Simulation summary

Task: estimate the optB88-vdW result for tetragonal CuPd5Mg4 (space group P4/mmm) (remark: doubtful: it includes the strain energy of another functional's geometry).
Answer: ΔEf -0.6 eV per atom

Q: What does GGA-PBEsol give for rhombohedral Pt6Fe7 (space group R-3m)?
A: The ΔEf is -0.1 eV per atom.

Q: What does r²SCAN give for orthorhombic CuRu6Ta5 (space group Immm)?
A: The ΔEf is -0.4 eV per atom.

Task: estimate the HSE result for tetragonal GaZn2Co2 (space group P4/mbm) (remark: doubtful: it includes the strain energy of another functional's geometry).
Answer: ΔEf 0.2 eV per atom

Q: What does r²SCAN give for Mn4Fe2Pd2CoNi3 (space group I4mm)?
A: The ΔEf is -0.2 eV per atom.

Q: What does r²SCAN give for CaCuAl (space group Pnma)?
A: The ΔEf is -0.3 eV per atom.

Q: What does r²SCAN give for tetragonal TaKCsBr4I2 (space group I-4m2)?
A: The ΔEf is -1.5 eV per atom.

Task: estimate the GGA-PBEsol result for monoclinic ordered GaAs0.4Sb0.6 (space group Cm).
Answer: ΔEf -0.2 eV per atom

Q: What does optPBE-vdW give for trigonal Pd2ZrBaSb2 (space group P-3m1) (remark: doubtful: it includes the strain energy of another functional's geometry)?
A: The ΔEf is -0.9 eV per atom.

Q: What does r²SCAN give for monoclinic SnK2SeTe (space group P2_1/m)?
A: The ΔEf is -1.0 eV per atom.

Q: What does PET-OMat-S (machine-learned potential) give for orthorhombic Li3PTe4 (space group Pmn2_1)?
A: The ΔEf is -0.5 eV per atom.

Q: What does GGA-PBEsol give for cubic ZnCuScMg (space group F-43m)?
A: The ΔEf is -0.3 eV per atom.

Q: What does LDA give for Nb4Ir4Ga2BiSb (space group I-4) (remark: doubtful: it includes the strain energy of another functional's geometry)?
A: The ΔEf is -0.4 eV per atom.

Task: estimate the HSE result for monoclinic Sn3AuCuAg2Pd5 (space group Cm) (remark: doubtful: it includes the strain energy of another functional's geometry).
Answer: ΔEf -0.4 eV per atom

Task: estimate the LDA result for trigonal Zn2BeSeTe2 (space group P3m1) (remark: doubtful: it includes the strain energy of another functional's geometry).
Answer: ΔEf -0.5 eV per atom

Q: What does GGA-PBEsol give for orthorhombic Ni5PdFeMn3 (space group Pmm2)?
A: The ΔEf is 0.0 eV per atom.

Task: estimate the HSE result for Ba3SrCu2As2O2 (space group Pm).
Answer: ΔEf -1.5 eV per atom

Task: estimate the GGA-PBEsol result for cubic SnFeNbLi (space group F-43m).
Answer: ΔEf -0.3 eV per atom

Q: What does PET-MAD-S 1.6 (machine-learned potential) give for tetragonal W7Ta (space group P-4m2)?
A: The ΔEf is 0.1 eV per atom.

Q: What does r²SCAN give for orthorhombic Ga2Zn2Au7 (space group Imm2)?
A: The ΔEf is -0.1 eV per atom.

Task: estimate the SevenNet-0+D3(BJ) (machine-learned potential) result for Sr2CdTeO6 (space group C2/m).
Answer: ΔEf -2.1 eV per atom

Task: estimate the SG4 result for Zr4TiZn (space group P4/mmm) (remark: doubtful: it includes the strain energy of another functional's geometry).
Answer: ΔEf -0.1 eV per atom

Q: What does optB88-vdW give for trigonal lead metaantimonate (space group P-31m)?
A: The ΔEf is -1.4 eV per atom.

Task: estimate the rVV10 result for a sheet of Ta2ReS5Se (space group Cm) (1 layer).
Answer: ΔEf -0.9 eV per atom